DFT results

Q: What does r²SCAN give for the (100) surface of Cd5S3Se2 [Immm] (3.9 Å film)?
A: The EA is 3.8 eV.

Task: estimate the optB88-vdW result for Si4GeSn3 [Cm].
Answer: density of states within about 0.4 eV of the Fermi energy 0.100 states/eV per atom

Q: What does HSE06+D3(BJ) give for Br substituting for O in O1-NiO2 [P-3m1] (5.56% Br)?
A: The calculated widest DOS gap near the Fermi level EF is 1.177 eV, the calculated energy gap between occupied and unoccupied states is 0.000 eV, the net μ_spin per cell is 1 Bohr magnetons and the largest local magnetic moment (spin contribution) is 0.461 Bohr magnetons.

Task: estimate the HSE06 result for the (010) surface plane of Sc3SiTe2 [C2/m] (slab thickness = 6.0 Å).
Answer: vacuum work function 3.7 eV

Task: estimate the HSE06 result for the (11-20) surface plane of CsCoF3 [P63/mmc] (slab thickness = 9.3 Å).
Answer: largest local magnetic moment (spin contribution) 2.727 Bohr magnetons

Q: What does PBEsol give for a neutral Ta vacancy (VTa) in Ta2NbB6 [P-31m] (27 atoms per supercell)?
A: The density of states within about 0.4 eV of the Fermi energy is 0.230 states/eV per atom.

Q: What does PBEsol give for a neutral O vacancy (VO) in Ra2LuSbO6 [Fm-3m] (30 atoms per supercell)?
A: The calculated widest DOS gap near the Fermi level EF is 1.516 eV and the calculated energy gap between occupied and unoccupied states is 1.516 eV.

Task: estimate the r2SCAN+SOC result for a W-on-Sc substitution (WSc) in MgSc2Al9 [P4/mmm] (sublattice concentration 1/8).
Answer: substitutional energy 2.2 eV

Task: estimate the PBEsol result for a neutral Sb vacancy (VSb) (5-fold site) in La2PdNi4Sb3 [P-4m2] (relative to the pure elements, supercell of 30 atoms).
Answer: formation enthalpy 2.7 eV

Task: estimate the MACE-MPA-0 (machine-learned potential) result for a neutral N vacancy (VN) in Al4CN2O [I-42m] (relative to the pure elements, supercell of 40 atoms).
Answer: formation enthalpy 4.4 eV

Q: What does HISS give for As substituting for Se in MgSe [P42/mnm] (1 in 16) (remark: doubtful)?
A: The calculated widest DOS gap near the Fermi level EF is 1.915 eV.
When undoped MgSe (zinc blende, F-43m) is measured, the band gap is 4.05 eV (300 K).

Q: What does MS-B86bl give for Sr2Cu4GeAs3 [P-4m2]?
A: The density of states within about 0.4 eV of the Fermi energy is 0.309 states/eV per atom.

Q: What does HSE06 give for Ag2SiAs2 [I-42d]?
A: The a is 6.817 Å, the c-axis lattice parameter is 8.909 Å, the mass density is 6.316 g/cm3, the average nearest-neighbor distance is 2.460 Å and the shortest nearest-neighbor distance is 2.355 Å.

Task: estimate the PBEsol result for a neutral Hf vacancy (VHf) (site 2 of 3) in a sheet of Hf3TiS5Se3 (36 atoms per supercell) (remark: doubtful).
Answer: VBM depth below vacuum 5.7 eV

Task: estimate the r2SCAN+SOC result for the (001) surface plane of InBr2 [Pnna] (slab thickness = 5.2 Å) (remark: doubtful: it includes the strain energy of another functional's geometry).
Answer: surface formation energy 0.0 J/m2

Q: What does GW (G₀W₀@HSE06) give for a neutral Al antisite on the In site (AlIn) in InGa2AlAs4 [Pmm2] (32 atoms per supercell)?
A: The calculated widest DOS gap near the Fermi level EF is 1.576 eV and the calculated energy gap between occupied and unoccupied states is 1.576 eV.

Task: estimate the PBEsol+DMFT result for PtCo3Rh2Al6 [Amm2].
Answer: maximum PM-phase persistent d-shell moment 0.415 Bohr magnetons, largest instantaneous d-electron local moment 1.388 Bohr magnetons and effective mass enhancement 1.581

Task: estimate the LDA result for MgPd2Zn [P4/mmm].
Answer: calculated energy gap 0.0 eV

Q: What does r2SCAN+rVV10+SOC give for Zr2Ti2N3 [C2/m]?
A: The density of states within about 0.2 eV of the Fermi energy is 0.460 states/eV per atom.

Q: What does optB88-vdW give for a Zn-on-Ga substitution (ZnGa) in GaAlAs2 [P-3m1] (sublattice concentration 1/9) (remark: doubtful)?
A: The density of states within about 0.4 eV of the Fermi energy is 0.395 states/eV per atom.

Task: estimate the HSE06 result for the (001) surface plane of AuIn [Cmcm] (slab thickness = 8.5 Å) (remark: doubtful: it includes the strain energy of another functional's geometry).
Answer: surface formation energy 0.8 J/m2

Q: What does PBEsol+U give for the (100) surface plane of AgZnVO4 [I-4] (slab thickness = 5.1 Å)?
A: The EA is 4.2 eV.

Task: estimate the BEEF-vdW result for the (11-20) surface plane of ScPo [P63/mmc] (slab thickness = 6.0 Å).
Answer: vacuum work function 3.6 eV

Task: estimate the PBEsol result for NiTi2O5 [Cmcm] (remark: without LO-TO splitting).
Answer: highest phonon wavenumber at q = 0 (without LO–TO splitting) 764 cm^-1